HfGe5N8 (space group I-4) by PBEsol (remark: doubtful: the cell and its end members may not have kept one structure) -> mixing energy relative to Hf3N4 and Ge3N4 in the I-43d structure 88.39 meV per atom